DFT results

1. orthorhombic CoOHF (Pmn21): a study of an altermagnet's splitting in HSE06 (with r2SCAN's k-mesh correction) (remark: from a coarse k-mesh) average altermagnetic splitting ⟨ΔE⟩ from HSE06 0.027 eV
2. orthorhombic MnSeO3 (Pnma): a study of an altermagnet's splitting in HSE06 (with r2SCAN+U+rVV10's k-mesh correction) (remark: from a coarse k-mesh) average altermagnetic splitting ⟨ΔE⟩ from HSE06 0.014 eV
3. monoclinic FeCuOF3 (P21): a study of an altermagnet's splitting in HSE06 (with r2SCAN+rVV10's k-mesh correction) average altermagnetic splitting ⟨ΔE⟩ from HSE06 0.045 eV
4. R-MnO2: a study of an altermagnet's splitting in HSE06 (with r2SCAN+U's k-mesh correction) (remark: from a coarse k-mesh) average altermagnetic splitting ⟨ΔE⟩ from HSE06 0.038 eV
5. MgMnS2 (Pmma): a test of r2SCAN+rVV10's magnetic order (no splitting calculated) average altermagnetic splitting ⟨ΔE⟩ from HSE06 0.000 eV
6. tetragonal FeCu3Tl2Se4 (P42/mcm): a test of r2SCAN+rVV10's magnetic order (no splitting calculated) average altermagnetic splitting ⟨ΔE⟩ from HSE06 0.000 eV
7. orthorhombic CoF4 (Fdd2): a study of an altermagnet's splitting in HSE06 (with r2SCAN+U's k-mesh correction) (remark: from a coarse k-mesh) average altermagnetic splitting ⟨ΔE⟩ from HSE06 0.061 eV
8. monoclinic NiVO5As (C2/c): a test of r2SCAN+U's magnetic order (no splitting calculated) average altermagnetic splitting ⟨ΔE⟩ from HSE06 0.000 eV